First-principles data

gaseous TiF(OH), name: fluoro(hydroxo)titanium by binary-encounter-Bethe (BEB) theory on G0W0 levels//ωB97X-D3(BJ) (remark: not checked against measurements) -> electron-impact ionization rate coefficient (Maxwellian electrons, kT = 2 eV) 3.7e-16 m³/s, electron-impact ionization rate coefficient (Maxwellian electrons, kT = 3 eV) 2.1e-15 m³/s, electron-impact ionization rate coefficient (Maxwellian electrons, kT = 5 eV) 1.1e-14 m³/s, electron-impact ionization rate coefficient (Maxwellian electrons, kT = 10 eV) 5.1e-14 m³/s
gas-phase dissociative electron attachment e⁻ + GeMe2(OMe)2 → GeMe(OMe)2⁻ + CH3 by CCSD(T)//ωB97X-D3(BJ) (remark: not checked against measurements) -> thermochemical threshold energy at 0 K 1.49 eV
CuAu-I ordered InGaAs2 (space group P-4m2), Si on In's site next to a vacancy of In, an ordered alloy, in its lowest form at each charge by HSE06 hybrid DFT (remark: not checked against measurements) -> change in formation energy at a hydrostatic volume change of -1.5% (charge -1, Fermi level at the valence band top) -267 meV, change in formation energy at a hydrostatic volume change of +1.5% (charge -1, Fermi level at the valence band top) 240 meV, change in formation energy at -2% biaxial strain in the (001) plane (charge -1, Fermi level at the valence band top) -545 meV, change in formation energy at +2% biaxial strain in the (001) plane (charge -1, Fermi level at the valence band top) 394 meV, change in formation energy at -1% strain under uniaxial stress along [100] of the tetragonal cell in the most favourable orientation (charge -1, Fermi level at the valence band top) -214 meV, change in formation energy at +1% strain under uniaxial stress along [100] of the tetragonal cell in the most favourable orientation (charge -1, Fermi level at the valence band top) 29 meV
wurtzite AlN (space group P63mc), Sc on Al's site next to a vacancy of N, charge -1, spin 1, about Cs symmetry, nucleus: Sc with 3 N at 2.11 to 2.16 Å, part of the defect and with the most spin by r2SCAN on HSE06 geometries -> net spin on the atom (in its Voronoi cell) 0.659 electrons
atomic Rh adsorbed on Rh(211) precovered with 15.0 O per nm², 1.07 nm² cell by RPBE//rev-vdW-DF2 (remark: the same calculation in rev-vdW-DF2 missed its lab check on clean surfaces; the surface itself rearranges; the layer rearranges into a higher form than its reference, and a lower one may exist; the search may have missed a lower arrangement of the layer) -> formation energy (against Rh(s)) 0.21 eV, change in adsorption energy from the clean surface (positive if weaker) -0.13 eV
monoclinic HfO2 (space group P21/c), S on O's site next to Sc on Hf's site, charge +1, on the O site with 3 Hf at 2.04 to 2.14 Å by r2SCAN meta-GGA (remark: such values missed their lab check, which had only other elements) -> initial-state Hf 4f binding-energy shift from the perfect crystal (one atom 2.9 Å from the defect's centre) 0.37 eV, initial-state Hf 4f binding-energy shift from the perfect crystal (one atom 3.0 Å from the defect's centre) 0.26 eV, initial-state Hf 4f binding-energy shift from the perfect crystal (one atom 3.2 Å from the defect's centre) 0.35 eV, initial-state Hf 4f binding-energy shift from the perfect crystal (one atom 5.4 Å from the defect's centre) 0.38 eV
gas-phase reaction HfCp2Cl2 + cyclo[OSiH2OSiH2] → Hf(OSiH2OSiH2(cyclo[CHCHCHCHCH]))CpCl2, second reactant: a molecular model of a siloxane ring of two Si; surface modeled: silica by ωB97X-D3(BJ) -> Hirshfeld charge on the Hf in the product 0.64 e, Hirshfeld charge on the Si at the reaction site in the product 0.42 e
bare Cu2O(111), F atom (in C5HF6O2; bonded to C; one of 6 alike) of reacted hexafluoroacetylacetone (enol) (split into C5HF6O2 (on Cu) and H (on O)), coverage 0.81 per nm² by PBEsol ΔSCF on r2SCAN+rVV10 geometries (remark: not checked against measurements; another termination may be more stable; the surface is metastable, as it has a lower form; includes a rearrangement of the slab; other products may be lower; less sure, as electrons probably drifted into a level that the hole pulls down) -> core-level F 1s binding-energy shift (relative to F bonded to C in gaseous Hhfac, a mean over 6 such atoms) -1.45 eV
Ir_Ru in Ru(0001) (site depth 2.1 Å) by rev-vdW-DF2 -> height of Ir above the clean surface's top atoms -2.06 Å, displacement of Ir from the lattice site 0.01 Å, distance from Ir to the nearest Ru 2.61 Å, Bader charge of Ir -0.30 e, largest displacement of a host atom 0.02 Å
CHCHCC(O)CH₂CH₂CC(ads) → CCHCC(O)CH₂CH₂CC(ads) + H(ads) on the Ir(100) surface by harmonic transition-state theory on RPBE//rev-vdW-DF2 -> log10 of the forward rate constant in s⁻¹ (200 °C) 3.4, log10 of the forward rate constant in s⁻¹ (300 °C) 5.2, log10 of the forward rate constant in s⁻¹ (400 °C) 6.4, log10 of the backward rate constant in s⁻¹ (300 °C, per site at unit coverages) 6.2
tungsten diselenide, struck Se lattice atom, 2H phase, PKA bonded to 3 W atoms, 150-atom cell at 0 K, r2SCAN+rVV10 lattice constants, PKA launched ~3° off [000-1] and 128° from the vector to a bonded neighbour, aimed 0.2 Å wide of the W atom 4.9 Å in front by r2SCAN molecular dynamics -> farthest excursion of the struck atom (after a recoil of 20.6 eV) 2.99 Å, farthest excursion of the struck atom (after a recoil of 24.8 eV) 3.12 Å, farthest excursion of the struck atom (after a recoil of 29.7 eV) 3.23 Å, farthest excursion of the struck atom (after a recoil of 35.7 eV) 3.34 Å, farthest excursion of the struck atom (after a recoil of 42.8 eV) 3.44 Å, farthest excursion of the struck atom (after a recoil of 46.9 eV) 3.48 Å
3C-silicon carbide, silicon on the carbon site (SiC), 3C polytype, charge +1, spin 1/2, about Cs symmetry, nucleus: Si with 4 Si at 2.16 to 2.24 Å, part of the defect and with the most spin by PBEsol on HSE06 geometries -> net spin on the atom (in its Voronoi cell) 0.192 electrons
luzonite Ga₃AlAs₄ (space group P-43m), tungsten at the aluminum position (WAl), chemically ordered alloy by r2SCAN with HSE06 band edges -> zero phonon line (hole capture at charge 0) 1.01 eV, relaxation energy (hole capture at charge 0) 0.06 eV, emission width at 300 K (hole capture at charge 0) 0.13 eV
rhombohedral BTO (space group R3m), molybdenum in an interstitial position (Moᵢ) by r2SCAN meta-GGA -> distance from the Mo atom to its nearest neighbour, O (charge +2) 2.03 Å, distance from the Mo atom to its nearest neighbour, O (charge +1) 2.07 Å
orthorhombic rhodium silicide (space group Pnma), Pt in solid solution, element-rich limits at μ_i = μ_i(pure element) or where a vacancy formation energy reaches zero, other compounds neglected by PBEsol on r2SCAN geometries (remark: not checked against measurements) -> equilibrium activation energy of diffusion as an interstitial, from its most stable site (Rh-rich) 3.45 eV, equilibrium activation energy of diffusion as an interstitial, from its most stable site (Si-rich) 5.22 eV
pristine Al(111) after an uptake of 10.9 F atoms nm⁻², recoil ejection of F from the surface, single recoil event of 8.906 eV, outermost F knocked outward at 0° to the surface normal, 1 F-Al bond to the substrate, 0.83 nm² supercell at 0 K by r2SCAN molecular dynamics -> gain in potential energy (at 5.88 fs) 1.78 eV, gain in potential energy (at 12.74 fs) 3.77 eV, gain in potential energy (at 19.54 fs) 5.04 eV, gain in potential energy (at 29.22 fs) 6.04 eV, gain in potential energy (at 40.29 fs) 6.53 eV, gain in potential energy (at 50.22 fs) 6.59 eV
alpha-cristobalite SiO₂ (101) surface carrying 4.9 × 10¹⁴ single silanols/cm², band of the symmetric In-C stretch of CH3 bonded to In (one mode per cell) at the reacting site after the step O-SiMe3* + InMe3 → O-InMe2* + SiMe4 (earlier: SiMe3(NMe2) binds at O-H and loses NMe2 as HNMe2), simulation cell of 1.6 nm² by rev-vdW-DF2 (remark: the product may have lower forms) -> mean length of the stretching bonds 2.149 Å
heavily Se-doped In₂O₃ (Ia-3) with 2.08% substitution on the O sublattice (9.5×10²⁰ cm⁻³), neutral dopants on a regular lattice, r2SCAN cell of the dopant-free crystal, SOC off by LAK on r2SCAN geometries (remark: not checked against measurements) -> shift of the valence band edge on doping (aligned at the host's cores) -0.023 eV, spectral weight kept by the valence band edge 91 %, share of the valence band edge on Se 0.6 %, shift of the conduction band edge on doping (aligned at the host's cores) 0.094 eV, spectral weight kept by the conduction band edge 97 %, share of the conduction band edge on Se 1.2 %
1T-hafnium disulphide (space group P-3m1), molybdenum at the hafnium position (MoHf) by r2SCAN+rVV10 (remark: this charge state isn't settled) -> distance from the Mo atom to its nearest neighbour, S (charge +2) 2.29 Å, displacement of the Mo atom from the lattice site (charge +2) 0.37 Å, distance from the Mo atom to its nearest neighbour, S (charge +1) 2.25 Å, displacement of the Mo atom from the lattice site (charge +1) 0.29 Å, distance from the Mo atom to its nearest neighbour, S (charge 0) 2.46 Å, displacement of the Mo atom from the lattice site (charge 0) 0.01 Å
cubic boron nitride (space group F-43m), struck B lattice atom, T = 0 K, N = 184 atoms, CN = 4 (N), PKA direction [0.27 -0.77 1], 48° off the PKA→N bond vector, impact parameter b = 0.6 Å to B 2.5 Å ahead by r2SCAN molecular dynamics (remark: not checked against measurements) -> threshold displacement energy (for any lasting damage) 112 eV, threshold displacement energy (for a Frenkel pair, not necessarily of the struck atom) 112 eV
amorphous InGaO_x (In/Ga = 3/1), O atom (bonded to 3 In; 2.49 Å from the defect) at an O vacancy holding two H (charge 0; as two H on metals; the missing O was bonded to 3 In and 1 Ga; nearest metals Ga at 2.1 Å, In at 2.2 Å, In at 2.2 Å, In at 2.3 Å and In at 3.6 Å) by HSE06 on r2SCAN geometries (remark: such values missed their lab check; a learned potential made the glass) -> quadrupole coupling C_Q of ¹⁷O 4.83 MHz
dissociation of adsorbed Mo((CH₃)₃CN)2Cl₂ into Mo((CH₃)₃CN)2Cl* plus Cl* on molybdenum ((110) facet) preloaded with 11.4 H per square nanometre, A = 1.75 nm² by r2SCAN+rVV10//rev-vdW-DF2 (remark: the same calculation in rev-vdW-DF2 missed its lab check on clean surfaces' barriers; the barrier may be too high, as the path starts above the reactants' lowest state) -> activation barrier from the adsorbed reactant 0.66 eV, energy of the transition state relative to the gas-phase reactant -4.15 eV
hexagonal palladium silicide (space group P-62m), bound Cl–vacancy pair, with the vacancy on the Pd site,, lowest inequivalent Pd site, Cl next to 6 Pd and 5 Si, Si host atoms moved off lattice positions, vacancy formation included, Cl chemical potential from Cl₂ gas, removed Pd from the pure element by r2SCAN+rVV10 on rescaled r2SCAN geometries (remark: not checked against measurements) -> solution energy (without zero-point energy) 2.37 eV, solution energy (with zero-point energy from r2SCAN) 2.38 eV
amorphous InZnO_x (In/Zn = 1/3), metal atom (of those within 4 Å) whose 1s level changes most at interstitial H (charge +1) by r2SCAN ΔSCF (remark: not checked against measurements; a learned potential made the glass; without the cell's charged background, about 0.2 eV higher per unit of positive charge; some sites include a lasting rearrangement of the glass) -> core-level Zn 2p binding-energy shift (relative to its element's mean in the defect-free film, lowest of 25 sites where that is Zn) -0.33 eV, core-level Zn 2p binding-energy shift (relative to its element's mean in the defect-free film, highest of 25 sites where that is Zn) 0.96 eV, core-level Zn 2p binding-energy shift (relative to its element's mean in the defect-free film, mean over the 5 sites where it's bonded to 3 O) 0.58 eV, core-level Zn 2p binding-energy shift (relative to its element's mean in the defect-free film, mean over the 20 sites where it's bonded to 4 O) 0.15 eV
MgO (space group Fm-3m), Pt on Mg's site, net spin 1 μB at charge +1 and 2 μB at charge 0 by HISS (remark: a lower electronic state was found; the carrier changes its orbital on the way; from an extrapolated curve; such barriers missed their lab check, and real ones can be far lower) -> classical capture barrier from the configuration-coordinate curves (hole capture at charge 0) 0.63 eV
amorphous InGaO_x (In/Ga = 1/2), O atom (bonded to 3 Ga; 3.43 Å from the defect) at an O vacancy holding one H (charge -1; as H on metal; the missing O was bonded to 1 In and 3 Ga; nearest metals Ga at 1.7 Å, Ga at 1.9 Å, Ga at 2.2 Å, In at 2.5 Å and Ga at 3.4 Å) by HSE06 on r2SCAN geometries (remark: such values missed their lab check; a learned potential made the glass; it may ionize in a larger cell; metals trap two of the electrons, and in HSE06 such forms are almost never as stable as charge +1) -> quadrupole coupling C_Q of ¹⁷O 4.27 MHz
adsorbate-free GaN(10-10), reaction N2H4 → NHNH2* + H* (dissociative adsorption), surface supercell of 0.99 nm² by r2SCAN+rVV10 -> zero-point correction to the activation barrier (from the adsorbed state) -0.13 eV, zero-point correction to the transition-state energy (relative to the separated reactants) -0.05 eV, zero-point correction to the adsorption energy before reaction 0.08 eV, zero-point correction to the reaction energy (from the separated reactants to the product) 0.07 eV
a 6-atom Nb cluster on bare rutile TiO2(110), unreacted with the surface by HSE06+D3(BJ)//r2SCAN+rVV10 (remark: the same calculation in r2SCAN+rVV10 missed its lab check; rests on an intact structure that is metastable against reacting with the surface; the program warned about an electronic state; depends on the slab's thickness) -> energy of the heaped or upright form less the flat-lying form -0.24 eV
the transition state for diffusion of C into the Al-terminated θ-CuAl2(001) surface, 1.4 C atoms/nm², between its most stable site up to 2.15 Å deep and that 2.15 to 5 Å deep by rev-vdW-DF2 -> vibrational frequency of C in the fixed host (lower of two modes across the path) 476 cm⁻¹, vibrational frequency of C in the fixed host (higher of two modes across the path) 579 cm⁻¹
bare Cu(110) surface, ordered monolayer of the carboxylic acid C11H5F17O2 (R-COOH → RCOO* + ½ H2, R = 1H,1H,2H,2H-perfluorodecyl), 2-molecule cell, 3.19 molecules/nm² by rev-vdW-DF2 (remark: this kind of calculation missed its lab check; such changes were mostly too negative; a thicker slab binds a little more weakly) -> change in work function on coating 1.23 eV
polar orthorhombic (Pca21) Hf0.5Zr0.5O2 with Ba on 3.12% of the cation sites and compensating vacancies on 1.56% of the O sites, (111) film at +2% biaxial strain, one quasi-random Zr16Hf15BaO63 cell, uniform polarization reversal with oxygen crossing the cation planes, through Pbcm by DFT (PBEsol) (remark: the same calculation in r2SCAN+rVV10 missed its lab check; real films switch at far lower fields) -> intrinsic coercive field from the path's steepest slope (forward) 17.2 MV/cm, intrinsic coercive field from the path's steepest slope (backward) 15.7 MV/cm
amorphous HfO2 between Ti3AlC(001) electrodes, interstitial N (0.3 Å outside the electrode's outer plane; nearest its centre are N at 0.0 Å, Ti at 2.0 Å and Ti at 2.1 Å) in a stack by PBEsol on r2SCAN geometries (remark: atoms' shifts narrowly missed their lab check; one small model of the interface; the stack's own moments are left out) -> initial-state Ti 2p binding-energy shift caused by the defect (one atom 2.0 Å from the defect's centre) 0.10 eV, initial-state Ti 2p binding-energy shift caused by the defect (one atom 2.1 Å from the defect's centre) 0.00 eV, initial-state Al 2p binding-energy shift caused by the defect (one atom 2.1 Å from the defect's centre, the lower in value of 2 sorts there) 0.24 eV, initial-state Al 2p binding-energy shift caused by the defect (one atom 2.1 Å from the defect's centre, the higher in value of 2 sorts there) 0.30 eV, initial-state Ti 2p binding-energy shift caused by the defect (one atom 2.3 Å from the defect's centre) 0.02 eV, initial-state Hf 4f binding-energy shift caused by the defect (one atom 2.3 Å from the defect's centre) 0.10 eV